SiH2Cl adsorbed on Co/Si-terminated CoSi(100) precovered with 4.3 PF3 per nm² (1.17 nm² cell) was studied in r²SCAN+rVV10//rev-vdW-DF2 (remark: the same calculation in rev-vdW-DF2 missed its lab check on clean surfaces; the slab's lower magnetic state isn't used), where its formation energy w.r.t. SiH₄(g) + HCl(g) + H₂(g) equals -1.83 eV and its ΔΔE_ads vs. clean surface (positive = weaker binding) equals 0.71 eV.